Calculated properties

Within RPBE//rev-vdW-DF2, Ni(tmeda)(C2H5)Cl adsorbed on Al-terminated NiAl(100) (tmeda: tetramethylethylenediamine) (remark: the same calculation in rev-vdW-DF2 missed its lab check; a bond is so stretched that an adsorbate may be little more than its pieces; a pose with a barely broken bond is lower; some starts fell apart, so it may be short-lived) is found to have a ΔE_form, energy zero set by solid Ni and CH₄, NH₃, HCl and H₂ gases of 8.29 eV.

Al(C2H5)3I adsorbed on Al/Cu-terminated η2-CuAl(001) (axes b < c < a) was studied in rev-vdW-DF2 (remark: this method missed its lab check), where its formation energy relative to Al(s), CH₄(g), HI(g) and H₂(g) equals 1.35 eV.

Within r2SCAN+rVV10//rev-vdW-DF2, HCOO on Ir(111) in the presence of preadsorbed EtCp (1.9 ligands/nm²) (1.61 nm² cell) (remark: the same calculation in rev-vdW-DF2 missed its lab check on clean surfaces) is found to have a formation energy E_f with respect to gaseous H₂O, CH₄ and H₂ of 1.23 eV.

adsorbed CHOH on Mo(321) with preadsorbed (CH₃)₃CN at 3.0 per nm² (1.67 nm² cell) was studied in RPBE//rev-vdW-DF2 (remark: the same calculation in rev-vdW-DF2 missed its lab check on clean surfaces; the layer rearranges into a lower form than its reference; the search may have missed a lower arrangement of the layer), where its formation energy E_f with respect to gaseous CH₄, H₂O and H₂ equals 2.22 eV.

Within RPBE//rev-vdW-DF2, a SiH₃ adsorbate on Si-terminated NiSi₂(111) bearing 9.5 Cl atoms nm⁻² (1.15 nm² cell) (remark: the same calculation in rev-vdW-DF2 missed its lab check on clean surfaces; the surface itself rearranges; the layer rearranges into a higher form than its reference, and a lower one may exist) is found to have a ΔEf [SiH₄(g)/H₂(g) reference] of 1.46 eV and a ΔE_ads relative to the clean surface (positive = weaker adsorption) of 1.75 eV.

V_O defect in the interface region of Al₂O₃ on Ge(001) (6.0 Å into the amorphous Al2O3 from interface 2, the lower (001) face of Ge against Al2O3, at a site bonded to 3 Al, Fermi level at the VBM of Ge, against O2 molecules) was studied in DFT (r2SCAN) (remark: one site in one model; not checked against measurements), where its formation energy of the 0 charge state equals 6.87 eV.

Within RPBE//rev-vdW-DF2, cyclo[CH₂CHCHCHCHCH]/Ru(0001) with 5.9 Cl/nm² preadsorbed (1.02 nm² cell) (remark: the same calculation in rev-vdW-DF2 missed its lab check on clean surfaces) is found to have a ΔEf [CH₄(g)/H₂(g) reference] of 8.29 eV and a ΔE_ads relative to the clean surface (positive = weaker adsorption) of 1.92 eV.

SiHI2 adsorbed on Ru/Si-terminated CsCl-type RuSi(110) precovered with 3.1 PF3 per nm² (0.97 nm² cell) was studied in RPBE//rev-vdW-DF2 (remark: the same calculation in rev-vdW-DF2 missed its lab check on clean surfaces), where its formation energy E_f with respect to gaseous HI, SiH₄ and H₂ equals -1.17 eV and its ΔE_ads relative to the clean surface (positive = weaker adsorption) equals 0.99 eV.

Within r2SCAN+rVV10//rev-vdW-DF2, one more H atom on RhAl(110) with Al/Rh termination and 7.9 H per nm² already adsorbed (1.01 nm² cell) (remark: the same calculation in rev-vdW-DF2 missed its lab check on clean surfaces) is found to have an E_f [reference species: H₂(g)] of -0.15 eV and a ΔE_ads relative to the clean surface (positive = weaker adsorption) of 0.45 eV.

interstitial H near the interface of Si4O5N2 on Si(001) (0.0 Å into the amorphous Si4O5N2 from interface 1, bonded to 1 Si at charge +1, bonded to 1 Si at charge -1, Fermi level at the VBM of Si, against H2 molecules) was studied in hybrid DFT (HSE06) (remark: one site in one model; includes a wider rearrangement of the stack; not checked against measurements), where its formation energy of the +1 charge state equals -0.15 eV.

Within r2SCAN+rVV10//rev-vdW-DF2, atomic hydrogen adsorbed on rhodium (211) with CH₃ preadsorbed at 7.5 per nm² (1.07 nm² cell) (remark: the same calculation in rev-vdW-DF2 missed its lab check on clean surfaces; the slab's lower magnetic state isn't used) is found to have an E_f [reference species: H₂(g)] of -0.47 eV and a ΔE_ads relative to the clean surface (positive = weaker adsorption) of 0.21 eV.

Within HISS, interstitial-type H defect near the boundary of non-crystalline La₂O₃ on non-crystalline HfO₂ (2.6 Å into the amorphous HfO2 from interface 1, bonded to 1 O at charge +1, bonded to 1 Hf + 2 La at charge -1, Fermi level at the VBM of amorphous La2O3, against H2 molecules) (remark: one site in one model; not converged with the cell's size; not checked against measurements) is found to have a formation energy of the +1 charge state of -3.01 eV.